clean (0001)-oriented α-Al₂O₃ slab, reaction Al* + 3 HCl(g) + TMEDA(g) → Al vacancy holding 3 H + AlCl3(TMEDA)(g) (TMEDA = tetramethylethylenediamine) at a top Al atom (originally bonded to 3 O), surface area of 1.37 nm² per cell | r²SCAN+rVV10 (remark: not checked against measurements) | overall reaction energy per atom removed: -3.29 eV
RuAl (Pm-3m), under a constant hydrostatic pressure of 8 GPa, in shear on (110) along [001], other stresses relaxed, stress and strain counted from the hydrostatic state | r2SCAN (remark: run without spin, though a magnetic state lies lower at the highest stress) | relative volume change at 1.4% shear strain: 0.0 % | relative volume change at 3.5% shear strain: 0.1 % | relative volume change at 7% shear strain: 0.3 % | relative volume change at 10.5% shear strain: 0.6 % | relative volume change at 14% shear strain: 1.1 % | relative volume change at 17.5% shear strain: 1.7 %
bimolecular gas-phase exchange SiBr₄ + Al(CH₃)₂Cl → SiBr₃Cl + Al(CH₃)₂Br | PBE0-D3(BJ)//ωB97X-D3(BJ) (remark: not checked against measurements) | enthalpy change from reactants to products at 298 K: -4.4 kJ mol⁻¹
a-InGaZnO₄ cooled at a rate of 3 × 10¹² K/s, O atom (neighbours Ga at 1.81 Å (which has 4 O), Zn at 2.01 Å (4 O), In at 2.13 Å (5 O); 2.88 Å from the defect) at an O vacancy (charge 0; the missing O was bonded to 1 In and 2 Ga; nearest metals Ga at 1.5 Å, Ga at 1.7 Å, In at 2.4 Å, In at 3.2 Å and Ga at 3.6 Å), spectrum broadened by 1 eV, photon energies calibrated using the experimental ZnO peak | r²SCAN with half a core hole (remark: such values missed their lab check; a learned potential made the glass) | O K-edge XANES onset energy at σ = 0.25 Mb: 531.79 eV | O K-edge XAS intensity-weighted average energy (IWAE, 528–548 eV): 538.73 eV | O K-edge NEXAFS peak position (1st of 3): 535.0 eV | energy of the 2nd of 3 maxima in the oxygen K-edge X-ray absorption spectrum: 537.7 eV | position of the 3rd of 3 oxygen K-edge X-ray absorption peaks: 546.5 eV
glassy HfSiO₄, reaction Hf-O + H2O → Hf-OH + H-O of one molecule with one Hf-O bond, at one 1.98 Å bond picked as typical, with the attacked Hf bonded to 6 O, and the leaving O to 1 Si and 1 Hf at an angle of 134° to the bond, in the product | r²SCAN+rVV10 (remark: a learned potential made the glass; other bonds change too; the attacked bond doesn't fully break) | Bader charge on the attacked Hf atom: 2.73 e | AIM charge on the departing oxygen atom: -1.47 e | Bader charge on the O atom of the molecule: -1.31 e | net Bader charge on the transferring H: 0.66 e
cyclo-[CH₂CH₂CH₂CHCH] on Si-terminated CoSi₂(111) | rev-vdW-DF2 | zero-point energy change on adsorption (ΔZPE): 0.03 eV | q_Bader(ads): -1.04 e | work function change upon adsorption at one adsorbate per 1.12 nm²: -0.64 eV | wavenumber of the stiffest harmonic adsorbate mode: 2997 1/cm
wurtzite AlN carrying Ti on the cation sublattice at 4.17% site occupancy and C on the anion sublattice at 4.17% site occupancy, fully relaxed, single Al₄₆Ti₂C₂N₄₆ SQS | r²SCAN+rVV10 | unit-cell volume per cation site: 20.99 Å3 | c/a ratio: 1.592 | ū (cell-averaged internal parameter): 0.3828
near-interface Si dangling bond (back bonds: 2 N, 1 O) in Si₂N₂O on Si(001), 3.4 Å into the amorphous Si2N2O from interface 2, total charge 0, reaction: Si-H + H′2 → Si-H′ + HH′ | r2SCAN (remark: one path at one site in one model; not checked against measurements) | forward activation energy: 2.34 eV | activation energy for the reverse reaction, E_a,r: 2.34 eV | reaction energy ΔE_r (E_FS − E_IS): 0.00 eV
methylated amorphous SiO2 (a model of SiOCH), with 2.8 Si-CH3 and 1.4 OH per nm², carrying the product of O-H* + Ru(cymene)(chd) → O-Ru(cymene)(chd·H)*, reaction Ru(cymene)(chd·H)* + H2 → RuH(cymene)* + chd·H2, A = 1.45 nm² per cell | r²SCAN+rVV10 (remark: one patch of a glass that a learned potential made; the slab may have a lower form) | QTAIM charge of the reacting Ru atom at the transition state: 0.91 e | QTAIM charge of the reacting C atom at the transition state: -0.14 e
amorphous HfO2 with 6.7 OH per nm², reaction Hf(NMe2)4 → HfC8H24N4(H)* (in which the surface's O-H bond parts, with what it took from the surface in brackets; Hf(NMe2)4 = tetrakis(dimethylamido)hafnium) at a full inhibitor layer of butylphosphonic acid (bound by BuPO3H2 + OH* → PC4H10O3* + H2O; 3.3 per nm²), less one molecule per cell,, 1.19 nm² cell | HSE06-D3(BJ)//r²SCAN+rVV10 (remark: not checked against measurements; from a constrained structure, not a true saddle; one patch of a glass that a learned potential made) | apparent activation energy relative to the separated reactants: -0.99 eV | shift of the transition-state energy by the inhibitor, inhibited less uninhibited surface, each at its best site: 1.48 eV
Y,F-codoped polar orthorhombic HfO₂ (Pca2₁) with Y on 6.25% of cation sites and F on 3.12% of anion sites, stress-free, one Hf₃₀Y₂O₆₂F₂ SQS, monodomain, 1 = long axis, 3 = polarization direction with fluorite as the nonpolar reference | PBEsol (remark: not checked against measurements) | stiffness tensor element c11: 375 GPa | stiffness tensor element c22: 386 GPa | stiffness tensor element c33: 379 GPa | stiffness tensor element c23: 130 GPa | stiffness tensor element c13: 115 GPa | stiffness tensor element c12: 148 GPa
Rh/Cl/Rh sandwich with fcc (111) leads and an Cl coverage of 7.1 atoms/nm², layers from bottom to top, close-packed rows in parallel, the two leads related by a twin | LAK + Landauer transport (remark: the same calculation in r2SCAN missed its lab check on sharp joins of pure metals; an idealized interface) | Sharvin-corrected specific resistance: 0.587 fΩ m² | average reflection probability R: 56.5 % | area-normalized Landauer conductance: 0.9633 ×10¹⁵ S/m²
a-Si₃N₄ surface bearing 4.3 NH₂ groups and 4.3 NH groups per nm², reaction N-H* + IiPr → N* and (IiPr·H)* (IiPr = 1,3-diisopropylimidazol-2-ylidene), at a gas pressure of 10 Pa, in a 2.33 nm² simulation cell | transition-state theory on r²SCAN+rVV10 (remark: this method missed its lab check on sticking probabilities; its edge-sharing tetrahedra may be unusually reactive; one patch of a glass that a learned potential made; the slab has a lower form) | Arrhenius activation energy of the reaction from the adsorbed state at 250 °C: 0.37 eV | log10(A / s⁻¹) for the reaction from the adsorbed state at 250 °C: 12.3 | log10[k(250 °C)/s⁻¹] for the adsorbed precursor state reacting: 8.7 | base-10 logarithm of the reverse rate coefficient in s⁻¹ at 250 °C: 12.1 | log10 of the gross forward rate per site in s⁻¹ at 250 °C, not corrected for the reverse reaction: 4.2
the gas-phase reaction SnMe2(OMe)2 → SnMe(OMe)2 + Me | ωB97M(2)//PBE0-D3(BJ) | bond-breaking enthalpy at 298 K: 290.9 kJ mol⁻¹
(2×2) phase of fcc-site O on Ir(111) at 1/4 ML coverage, C atom (bonded to 3 H and C; one of 2 alike) of intact adsorbed acetone, adsorbed at a surface density of 0.98 × 10¹⁴ per cm² | r²SCAN on r²SCAN+rVV10 geometries | Bader effective charge of carbon in the ground state: -0.03 e | q_Bader(C) with the core hole (hole charge included): -1.15 e | Bader electrons gained by the adsorbate upon core-hole creation (overestimates the charge transfer): 0.46 | difference between the highest and lowest initial-state C 1s shifts of like atoms: 0.24 eV
IrTa (Pmma, #51), structure optimized with r2SCAN, axes chosen so that a > c > b | r²SCAN + Boltzmann transport with a constant mean free path (remark: not checked against measurements) | transverse Lorentz-force magnetoresistance Δρ/ρ (mean over three axes, B × MFP = 100 T nm): 2.2 % | transverse Lorentz-force magnetoresistance Δρ/ρ (mean over three axes, B × MFP = 1000 T nm): 40 % | orbital magnetoresistance with field parallel to current (average of three axes, B times mean free path = 100 T nm): 0.44 % | orbital magnetoresistance with field parallel to current (average of three axes, B times mean free path = 1000 T nm): 7.3 %
gaseous NbMe3, name: trimethylniobium | ωB97M-V//ωB97X-D3(BJ) | Nb 4d component of the MO hosting the attached electron after geometry relaxation of the anion: 92 % | H 1s component of the MO hosting the attached electron after geometry relaxation of the anion: 6 % | rms radius of the added electron's orbital at the anion equilibrium geometry: 1.4 angstrom
oxygen vacancy near the a-HfO₂/a-InGaZn₄O₇ interface, interface 2, depth 6.6 Å into a-InGaZn₄O₇, CN(Ga) = 1, CN(In) = 1, CN(Zn) = 2, Fermi energy at the a-InGaZn₄O₇ VBM, molecular O₂ as reference | HSE06 (remark: one site in one model; not checked against measurements) | formation energy, charge state +1: 1.92 eV | formation energy, charge state 0: 3.90 eV
zinc-blende Si₀.₅Ge₀.₅, complex formed by the F interstitial and the O interstitial, ordered alloy, charge state -1 | r2SCAN (remark: such values missed their lab check; one k-point can split like atoms by about 0.3 eV) | initial-state shift in Ge 2p core-electron binding energy (ΔCEBE) from its perfect-crystal value, for a single atom 2.0 Å from the defect center: -0.40 eV | initial-state Ge 2p BE shift vs. the perfect crystal (avg. of 2 atoms, 2.9 Å from defect center): -0.66 eV | initial-state shift in Ge 2p core-electron binding energy (ΔCEBE) from its perfect-crystal value, for a single atom 3.3 Å from the defect center: -0.80 eV | initial-state Ge 2p BE shift vs. the perfect crystal (avg. of 2 atoms, 3.7 Å from defect center): -0.23 eV | initial-state shift in Ge 2p core-electron binding energy (ΔCEBE) from its perfect-crystal value, for a single atom 4.4 Å from the defect center: -0.23 eV
amorphous WO3 with 4.1 OH per nm² (a model of tungsten's native oxide), full inhibitor layer of aniline (bound by aniline + OH* → C6H6N* + H2O), 1.46 nm² cell, 2.7 molecules per nm² | r²SCAN+rVV10 (remark: one patch of a glass that a learned potential made; this layer may not form) | largest opening diameter after removal of the most weakly bound molecule: 6.2 angstrom | fraction of surface area covered by the molecules' vdW spheres: 0.68 | widest opening diameter: 4.5 angstrom | mean vertical distance from the surface to the molecules' topmost atoms: 4.0 angstrom
gas-phase dissociative ionization e⁻ + MoF5(SMe) → MoF5⁺ + SMe + 2 e⁻ | r²SCAN-D4//ωB97X-D3(BJ) (remark: not checked against measurements) | thermochemical threshold at 0 K: 11.41 eV
gaseous trifluoroacetylacetone (enol) (Htfac), C atom (bonded to O and 2 C; C-O 1.31 Å, C-C 1.38 to 1.48 Å), single molecule in vacuum | RPBE ΔSCF on r²SCAN+rVV10 geometries | C 1s XPS binding energy on the vacuum scale with single-line experimental calibration: 293.38 eV | carbon 1s core-electron binding energy shift (ΔCEBE) from C bonded to 4 H in gaseous CH₄: 2.54 eV
SiH₃CH₃ adsorbate on Mo(110) | r²SCAN+rVV10//rev-vdW-DF2 (remark: the same calculation in rev-vdW-DF2 missed its lab check on binding energies; some starts fell apart, so it may be short-lived) | free energy of adsorption with harmonic vibrational contributions at 200 °C and 10 Pa: -1.14 eV | free energy of adsorption with harmonic vibrational contributions at 300 °C and 10 Pa: -0.88 eV | free energy of adsorption with harmonic vibrational contributions at 400 °C and 10 Pa: -0.63 eV
polar orthorhombic Hf₀.₅Zr₀.₅O₂ (space group 29) with cation-site Gd at 12.5% and compensating O vacancies on 3.12% of the O sublattice, (001) film, +2% biaxial strain, Hf₁₄Zr₁₄Gd₄O₆₂ SQS cell, single domain, axis 1 = long axis, axis 3 ∥ P (fluorite reference) | PBEsol (remark: not checked against measurements) | piezoelectric modulus e33: -1.67 C/m2 | piezoelectric modulus e31: -2.14 C/m2 | piezoelectric modulus e32: -1.62 C/m2 | piezoelectric modulus e15: -0.30 C/m2 | piezoelectric modulus e24: 0.48 C/m2